According to optB88-vdW, ordered Al0.5Ga0.5As(010) [Cm] (17.9 Å film) (remark: doubtful: it includes the strain energy of another functional's geometry) has a surface energy of 0.75 J/m2.
At the MACE-MPA-0+D3(BJ) (machine-learned potential) level, β-yttrium disilicate(110) [C2/m] (5.4 Å film) shows a surface energy of 1.34 J/m2.
According to r2SCAN, the (110) surface of Ru2FeSi [Fm-3m] (6.3 Å film) (remark: doubtful: it includes the strain energy of another functional's geometry) has a surface energy of 2.46 J/m2.
According to PBE, CoGa3(100) [P4_2/mnm] (6.3 Å film) has a surface energy of 1.45 J/m2.
At the r2SCAN level, NaCl-type yttrium arsenide(001) (14.6 Å film) (remark: doubtful: it includes the strain energy of another functional's geometry) shows a surface energy of 0.75 J/m2.
According to LAK, the (0001) surface of trigonal Te [P3121] (15.9 Å film) (remark: doubtful: it includes the strain energy of another functional's geometry) has a surface energy of 0.43 J/m2.
According to PBE, ZrTiVN3(11-20) [P3m1] (7.6 Å film) (remark: doubtful: it includes the strain energy of another functional's geometry) has a surface energy of 2.40 J/m2.
At the r2SCAN level, orthorhombic vanadium pentoxide(010) [Pmmn] (17.5 Å film) shows a surface energy of 0.76 J/m2.
According to r2SCAN, VTaC2(10-10) [R-3m] (4.4 Å film) has a surface energy of 3.69 J/m2.
According to PW91, ordered CrP0.5As0.5(100) [Pmn2_1] (9.3 Å film) (remark: doubtful: it includes the strain energy of another functional's geometry) has a surface energy of 1.76 J/m2.
According to r2SCAN, the (110) facet of periclase (magnesium oxide) (6.0 Å film) (remark: doubtful: it includes the strain energy of another functional's geometry) has a surface energy of 2.45 J/m2. As measured, MgO (Fm-3m) has a mean surface energy of 1.2 J/m² (approximate experimental value).
According to PET-MAD-S 1.6 (machine-learned potential), PtCuSn2(10-10) [P-3m1] (14.1 Å film) has a surface energy of 0.95 J/m2.
At the PBE level, TaSiC2(11-20) [P3m1] (6.4 Å film) shows a surface energy of 1.84 J/m2.
At the PET-OMAD-S (machine-learned potential) level, MgPb3(11-20) [P-6m2] (5.3 Å film) shows a surface energy of 0.39 J/m2.
At the PET-MAD-S 1.6 (machine-learned potential) level, the (10-10) surface of NbC [P63/mmc] (5.4 Å film) shows a surface energy of 2.72 J/m2. As measured, NbC (Fm-3m) has a mean surface energy of 2.35 J/m².
At the rSCAN level, Fe2PtCo(110) [Pmmm] (6.3 Å film) (remark: doubtful: it includes the strain energy of another functional's geometry) shows a surface energy of 1.78 J/m2.
According to LDA, rock-salt hafnium nitride(001) (9.1 Å film) (remark: doubtful: it includes the strain energy of another functional's geometry) has a surface energy of 1.98 J/m2.
According to PET-OMat-S (machine-learned potential), nickel monoaluminide(11-20) [R-3m] (5.4 Å film) has a surface energy of 1.59 J/m2.
At the PET-OMAD-S+D3(BJ) (machine-learned potential) level, ordered Ga0.8Al0.2Sb(11-20) [R3m] (8.7 Å film) shows a surface energy of 0.79 J/m2.
At the revTPSS level, Al4P2AsSb(11-20) [R3m] (8.1 Å film) (remark: doubtful: it includes the strain energy of another functional's geometry) shows a surface energy of 0.66 J/m2.
According to PW91, Te5Se(100) [C2] (17.5 Å film) (remark: doubtful: it includes the strain energy of another functional's geometry) has a surface energy of 0.42 J/m2.
At the PBE level, HfZrCN(110) [P4/mmm] (9.2 Å film) shows a surface energy of 1.45 J/m2.
According to PBE, the (110) surface of RhCoAl2 [P4/mmm] (8.3 Å film) has a surface energy of 1.96 J/m2.
According to PET-OMat-S (machine-learned potential), ordered PbS0.2Se0.8(110) [I4/mmm] (6.1 Å film) has a surface energy of 0.10 J/m2.
At the PBEsol level, the (11-20) surface of AgGaSeTe [P3m1] (9.6 Å film) shows a surface energy of -0.13 J/m2.
At the MACE-MPA-0 (machine-learned potential) level, the (11-20) surface of Rb4PtPdC4 [P-3m1] (10.7 Å film) shows a surface energy of 0.31 J/m2.
At the PBE level, beta-tin nitride(0001) (8.7 Å film) shows a surface energy of 1.52 J/m2.
According to PBE, Sr2PH(11-20) [P3m1] (8.8 Å film) (remark: doubtful: it includes the strain energy of another functional's geometry) has a surface energy of 0.55 J/m2.
According to PBE+D3(BJ), wurtzite zinc selenide(10-10) [P6_3mc] (3.4 Å film) has a surface energy of 0.52 J/m2. In experiments on ZnSe (F-43m), the surface energy is 0.6 J/m² ((110) face, fracture energy, fracture experiments).
At the r2SCAN level, IrNiGaBi(100) [Pmn2_1] (7.8 Å film) shows a surface energy of 0.96 J/m2.
According to PBE, Co3Si(0001) [P6_3/mmc] (7.8 Å film) (remark: doubtful: it includes the strain energy of another functional's geometry) has a surface energy of 2.34 J/m2.
According to r2SCAN, lanthanum tantalate(010) [P2/c] (17.0 Å film) has a surface energy of 0.71 J/m2.